{"compound": "Al1 P1 Si1", "space_group": "R3m, #160", "method": "evGW0 from r2SCAN", "evGW0 direct band gap [eV]": 2.89}